Calculated properties

With DFT-r2SCAN, we obtain for the (112̄0) surface of PdGaO₂ in R3̄m, no. 166 (film 4.4 angstroms in thickness) an electron work function of 4.35 eV.